First-principles data

Calculations on an O atom (bonded to 1 In and 3 Zn; 2.91 Å from the defect) at an O vacancy holding one H (charge +1; as H on metal; the missing O was bonded to 3 In and 1 Zn; nearest metals In at 2.0 Å, Zn at 2.3 Å, In at 2.4 Å, In at 2.5 Å and Zn at 2.8 Å) in amorphous indium gallium zinc oxide with an atomic ratio of In:Ga:Zn = 2:1:3 with r²SCAN (remark: such values missed their lab check; a learned potential made the glass) yield a ¹⁷O quadrupolar coupling constant C_Q of 2.73 MHz and a quadrupolar asymmetry of 0.81.
Calculations on an O atom (bonded to 3 Ga; 2.56 Å from the defect) at an O vacancy holding one H (charge +1; as H on metal; the missing O was bonded to 2 Ga and 1 Zn; nearest metals Zn at 1.6 Å, Ga at 1.7 Å, Ga at 3.1 Å, Ga at 3.1 Å and Ga at 3.3 Å) in amorphous indium gallium zinc oxide with an atomic ratio of In:Ga:Zn = 1:4:1 with LAK on r²SCAN geometries (remark: such values missed their lab check; a learned potential made the glass) yield a ¹⁷O quadrupolar coupling constant C_Q of 5.10 MHz.
With r²SCAN with semicore states, we obtain for an O atom (bonded to 1 In and 3 Zn at 1.94 to 2.19 Å) in amorphous In-Zn oxide (In:Zn = 1:2) (defect-free, quenched sample 6) (remark: such values missed their lab check; a learned potential made the glass) a ¹⁷O quadrupolar coupling constant C_Q of 2.64 MHz.
Calculations on an O atom (bonded to 2 In, 1 Ga and 1 Zn; to 1 In, 1 Ga and 1 Zn without the defect; 3.39 Å from the defect) at an O vacancy (charge 0; the missing O was bonded to 1 In, 1 Ga and 1 Zn; nearest metals Ga at 1.7 Å, Zn at 1.9 Å, In at 2.4 Å, Zn at 3.0 Å and Zn at 3.5 Å) in amorphous indium gallium zinc oxide with an atomic ratio of In:Ga:Zn = 4:2:3 with LAK on r²SCAN geometries (remark: such values missed their lab check; a learned potential made the glass) yield a ¹⁷O quadrupolar coupling constant C_Q of -2.18 MHz.
With HSE06 on r²SCAN geometries, we obtain for an O atom (bonded to 2 In and 1 Ga; 3.71 Å from the defect) at interstitial H (charge +1; as a hydroxyl; nearest metals Ga at 2.4 Å, In at 2.5 Å, Ga at 2.5 Å, Ga at 2.8 Å and Ga at 3.0 Å) in amorphous indium gallium zinc oxide with an atomic ratio of In:Ga:Zn = 2:3:1 (remark: such values missed their lab check; a learned potential made the glass; includes a lasting rearrangement of the glass) a ¹⁷O quadrupolar coupling constant C_Q of 6.30 MHz.
With LAK on r²SCAN geometries, we obtain for an O atom (bonded to 2 Ga and 1 Zn; 3.02 Å from the defect) at an O vacancy holding one H (charge -1; as H on metal; the missing O was bonded to 1 In, 1 Ga and 1 Zn; nearest metals Ga at 1.8 Å, Zn at 2.1 Å, In at 2.6 Å, Zn at 3.0 Å and Ga at 3.2 Å) in amorphous indium gallium zinc oxide with an atomic ratio of In:Ga:Zn = 1:2:1 (remark: such values missed their lab check; a learned potential made the glass; it may ionize in a larger cell; metals trap two of the electrons, and in HSE06 such forms are almost never as stable as charge +1) a ¹⁷O quadrupolar coupling constant C_Q of -4.47 MHz.
Calculations on an O atom (bonded to 3 In and 1 Ga; 3.72 Å from the defect) at interstitial H (charge +1; as a hydroxyl; nearest metals Ga at 2.4 Å, In at 2.6 Å, In at 2.7 Å, In at 2.9 Å and In at 3.1 Å) in indium gallium oxide (amorphous, 3 In per 1 Ga) with r²SCAN (remark: such values missed their lab check; a learned potential made the glass) yield a ¹⁷O quadrupolar coupling constant C_Q of 2.22 MHz and a quadrupolar asymmetry of 0.42.
Calculations on an O atom (bonded to 2 In and 1 Ga; 3.92 Å from the defect) at an O vacancy (charge 0; the missing O was bonded to 1 In, 1 Ga and 1 Zn; nearest metals Zn at 2.1 Å, In at 2.3 Å, Ga at 2.5 Å, Ga at 2.6 Å and Zn at 3.2 Å) in amorphous In-Ga-Zn oxide (In:Ga:Zn = 3:2:1) with r²SCAN (remark: such values missed their lab check; a learned potential made the glass) yield a ¹⁷O quadrupolar coupling constant C_Q of -3.40 MHz and a quadrupolar asymmetry of 0.73.
With LAK on r²SCAN geometries, we obtain for an O atom (bonded to 3 In and 1 Zn; 3.73 Å from the defect) at interstitial H (charge -1; as a hydroxyl; nearest metals Ga at 2.5 Å, Ga at 2.5 Å, In at 2.6 Å, In at 2.7 Å and In at 2.8 Å) in amorphous indium gallium zinc oxide with an atomic ratio of In:Ga:Zn = 4:1:1 (remark: such values missed their lab check; a learned potential made the glass; the structure isn't a minimum in HSE06; metals trap two of the electrons, and in HSE06 such forms are almost never as stable as charge +1) a ¹⁷O quadrupolar coupling constant C_Q of 1.61 MHz.
Calculations on an O atom (bonded to 3 Ga at 1.85 to 2.02 Å) in amorphous In-Ga oxide (In:Ga = 1:5) (defect-free, quenched sample 7) with r²SCAN with semicore states (remark: such values missed their lab check; a learned potential made the glass) yield a ¹⁷O quadrupolar coupling constant C_Q of 5.37 MHz.
With r²SCAN, we obtain for an O atom (neighbours Ga at 1.85 Å (which has 4 O), Ga at 1.91 Å (5 O), Ga at 1.96 Å (5 O); 2.31 Å from the defect) at an O vacancy (charge +2; the missing O was bonded to 4 Ga; nearest metals Ga at 2.1 Å, Ga at 2.2 Å, Ga at 2.3 Å, Ga at 2.5 Å and Ga at 3.4 Å) in amorphous Ga2O3 (remark: such values missed their lab check; a learned potential made the glass) a ¹⁷O quadrupolar coupling constant C_Q of 6.36 MHz and a quadrupolar asymmetry of 0.73.
Calculations on an O atom (bonded to 3 In at 2.11 to 2.14 Å) in indium zinc oxide (amorphous, 5 In per 1 Zn) (quenched structure 6, no defects) with r²SCAN with semicore states (remark: such values missed their lab check; a learned potential made the glass) yield a ¹⁷O quadrupolar coupling constant C_Q of 4.76 MHz.
Calculations on an O atom (bonded to 2 In and 2 Zn; 2.91 Å from the defect) at an O vacancy holding one H (charge -1; as H on metal; the missing O was bonded to 1 In and 2 Zn; nearest metals Zn at 1.8 Å, Zn at 2.0 Å, In at 2.1 Å, In at 3.3 Å and Ga at 3.4 Å) in amorphous indium gallium zinc oxide with an atomic ratio of In:Ga:Zn = 3:1:2 with HSE06 on r²SCAN geometries (remark: such values missed their lab check; a learned potential made the glass; it may ionize in a larger cell; metals trap two of the electrons, and in HSE06 such forms are almost never as stable as charge +1) yield a ¹⁷O quadrupolar coupling constant C_Q of 2.78 MHz.
With r²SCAN with semicore states, we obtain for an O atom (bonded to 1 In and 2 Ga at 1.79 to 2.11 Å) in amorphous In-Ga oxide (In:Ga = 1:2) (defect-free, quenched sample 7) (remark: such values missed their lab check; a learned potential made the glass) a ¹⁷O quadrupolar coupling constant C_Q of 5.53 MHz.
With r²SCAN, we obtain for an O atom (bonded to 1 Ga and 3 Zn; 3.75 Å from the defect) at an O vacancy (charge 0; the missing O was bonded to 1 Ga and 2 Zn; nearest metals Ga at 1.5 Å, Zn at 1.5 Å, Zn at 2.1 Å, Ga at 3.2 Å and Zn at 3.4 Å) in gallium zinc oxide (amorphous, 1 Ga per 2 Zn) (remark: such values missed their lab check; a learned potential made the glass) a ¹⁷O quadrupolar coupling constant C_Q of 2.27 MHz and a quadrupolar asymmetry of 0.86.
With r²SCAN, we obtain for an O atom (bonded to 1 In and 2 Ga; 2.77 Å from the defect) at an O vacancy (charge +2; the missing O was bonded to 1 In and 2 Ga; nearest metals Ga at 2.4 Å, In at 2.5 Å, Ga at 2.5 Å, Zn at 2.9 Å and Zn at 3.3 Å) in amorphous In-Ga-Zn oxide (In:Ga:Zn = 1:3:2) (remark: such values missed their lab check; a learned potential made the glass) a ¹⁷O quadrupolar coupling constant C_Q of 5.97 MHz and a quadrupolar asymmetry of 0.25.
With r²SCAN with semicore states, we obtain for an O atom (bonded to 1 In, 2 Ga and 1 Zn at 1.92 to 2.29 Å) in amorphous indium gallium zinc oxide with an atomic ratio of In:Ga:Zn = 2:1:1 (quenched structure 8, no defects) (remark: such values missed their lab check; a learned potential made the glass) a ¹⁷O quadrupolar coupling constant C_Q of 1.47 MHz.
Calculations on an O atom (bonded to 1 In and 2 Zn at 1.87 to 2.04 Å) in indium zinc oxide (amorphous, 1 In per 1 Zn) (quenched structure 7, no defects) with r²SCAN with semicore states (remark: such values missed their lab check; a learned potential made the glass) yield a ¹⁷O quadrupolar coupling constant C_Q of 3.49 MHz.
With LAK on r²SCAN geometries, we obtain for an O atom (bonded to 1 In and 3 Zn at 2.00 to 2.18 Å) in indium zinc oxide (amorphous, 2 In per 1 Zn) (quenched structure 8, no defects) (remark: such values missed their lab check; a learned potential made the glass) a ¹⁷O quadrupolar coupling constant C_Q of 2.46 MHz.
Calculations on an O atom (bonded to 5 In; to 4 In without the defect; 3.93 Å from the defect) at interstitial H (charge +1; as a hydroxyl; nearest metals In at 2.5 Å, In at 2.6 Å, Ga at 2.6 Å, In at 3.0 Å and In at 3.3 Å) in indium gallium oxide (amorphous, 2 In per 1 Ga) with r²SCAN (remark: such values missed their lab check; a learned potential made the glass) yield a ¹⁷O quadrupolar coupling constant C_Q of 2.96 MHz and a quadrupolar asymmetry of 0.26.
With LAK on r²SCAN geometries, we obtain for an O atom (bonded to 2 In and 2 Zn at 1.91 to 2.20 Å) in amorphous In-Ga-Zn oxide (In:Ga:Zn = 3:1:1) (defect-free, quenched sample 8) (remark: such values missed their lab check; a learned potential made the glass) a ¹⁷O quadrupolar coupling constant C_Q of 2.52 MHz.
With LAK on r²SCAN geometries, we obtain for an O atom (bonded to 4 Zn; 3.58 Å from the defect) at interstitial H (charge -1; as a hydroxyl; nearest metals Zn at 2.4 Å, Zn at 2.5 Å, Zn at 2.5 Å, Zn at 2.8 Å and Zn at 3.1 Å) in gallium zinc oxide (amorphous, 1 Ga per 5 Zn) (remark: such values missed their lab check; a learned potential made the glass; it may ionize in a larger cell; metals trap two of the electrons, and in HSE06 such forms are almost never as stable as charge +1) a ¹⁷O quadrupolar coupling constant C_Q of 2.10 MHz.
Calculations on an O atom (bonded to 4 In; 2.53 Å from the defect) at an O vacancy with one H 3.3 Å away (charge -1; as H on metal; the missing O was bonded to 3 In; the metals nearest to the vacant site are In at 1.4 Å, In at 1.9 Å, In at 2.3 Å, In at 3.1 Å and In at 3.8 Å) in amorphous In2O3 with LAK on r²SCAN geometries (remark: such values missed their lab check; a learned potential made the glass; metals trap two of the electrons, and in HSE06 such forms are almost never as stable as charge +1) yield a ¹⁷O quadrupolar coupling constant C_Q of -0.81 MHz.
Calculations on an O atom (bonded to 3 In and 1 Ga at 1.99 to 2.48 Å) in amorphous indium gallium zinc oxide with an atomic ratio of In:Ga:Zn = 10:1:1 (quenched structure 6, no defects) with r²SCAN with semicore states (remark: such values missed their lab check; a learned potential made the glass; the sign means little, as η is near 1) yield a ¹⁷O quadrupolar coupling constant C_Q of -3.00 MHz.
Calculations on an O atom (neighbours Ga at 1.87 Å (which has 5 O), Ga at 1.90 Å (3 O), Ga at 1.91 Å (3 O); 2.25 Å from the defect) at an O vacancy with one H 2.8 Å away (charge -1; as H on metal; the missing O was bonded to 3 Ga; the metals nearest to the vacant site are Ga at 1.5 Å, Ga at 1.6 Å, Ga at 2.3 Å, Ga at 2.9 Å and Ga at 3.1 Å) in gallium zinc oxide (amorphous, 5 Ga per 1 Zn) with HSE06 on r²SCAN geometries (remark: such values missed their lab check; a learned potential made the glass; metals trap two of the electrons) yield a ¹⁷O quadrupolar coupling constant C_Q of 4.13 MHz and a quadrupolar asymmetry of 0.11.
Calculations on an O atom (neighbours Ga at 1.86 Å (which has 4 O), Ga at 1.88 Å (4 O), Zn at 2.02 Å (4 O), Zn at 2.18 Å (4 O); H at 2.25 Å; 2.25 Å from the defect) at interstitial H (charge -1; as H on metal; nearest metals Zn at 1.7 Å, Ga at 1.9 Å, Zn at 2.1 Å, Ga at 2.4 Å and Zn at 2.9 Å) in amorphous indium gallium zinc oxide with an atomic ratio of In:Ga:Zn = 1:3:6 with LAK on r²SCAN geometries (remark: such values missed their lab check; a learned potential made the glass; usually not the lowest form at this charge) yield a ¹⁷O quadrupolar coupling constant C_Q of 3.02 MHz and a quadrupolar asymmetry of 0.37.
With HSE06 on r²SCAN geometries, we obtain for an O atom (bonded to 3 In and 1 Zn; 2.99 Å from the defect) at an O vacancy with one H 2.7 Å away (charge -1; as H on metal; the missing O was bonded to 1 In, 1 Ga and 1 Zn; the metals nearest to the vacant site are Ga at 1.6 Å, Zn at 1.7 Å, In at 2.3 Å, Zn at 3.2 Å and Zn at 3.7 Å) in amorphous indium gallium zinc oxide with an atomic ratio of In:Ga:Zn = 5:1:6 (remark: such values missed their lab check; a learned potential made the glass; it may ionize in a larger cell; metals trap two of the electrons, and in HSE06 such forms are almost never as stable as charge +1) a ¹⁷O quadrupolar coupling constant C_Q of 4.45 MHz.